RPBE predicts that MgCuZn (space group Imma) has a RPBE ΔE_ads(*H) of -0.078 eV, a RPBE adsorption energy of CO of -0.70 eV and a RPBE ΔΔE_ads (H − CO) of 0.62 eV.

RPBE predicts that the (103) surface of LaNi₂Si₂ (space group I4/mmm) has a RPBE ΔE_ads(*H) of -0.36 eV, a RPBE adsorption energy of CO of -1.19 eV and a RPBE ΔΔE_ads (H − CO) of 0.83 eV.

RPBE predicts that the (001) surface of YNi5Zn7 (space group Imm2) has a RPBE ΔE_ads(*H) of -0.49 eV, a RPBE ΔE_ads(*S) of -2.00 eV and a DFT-RPBE ΔΔE_ads(H − S) of 1.52 eV.

RPBE predicts that the (10-11) surface of Cu4SbP10 (space group R3m) has a RPBE ΔE_ads(*H) of -0.22 eV.

RPBE gives the (001) surface of BaRh₅As₃ (space group Cmcm) a RPBE ΔE_ads(*H) of -0.64 eV, a RPBE ΔE_ads(*O) of 0.32 eV and a DFT-RPBE ΔΔE_ads(H − O) of -0.96 eV.

RPBE predicts that the (001) surface of LaCoGeN (space group P4/nmm) has a RPBE ΔE_ads(*H) of -0.21 eV.

RPBE gives the (131) surface of Zr2CdIn3 (space group Cmmm) a RPBE ΔE_ads(*H) of -0.68 eV.

RPBE gives the (001) surface of GdMnGe (space group P4/nmm) a RPBE ΔE_ads(*H) of -0.37 eV, a RPBE ΔE_ads(*N) of -0.46 eV and a DFT-RPBE ΔΔE_ads(H − N) of 0.10 eV.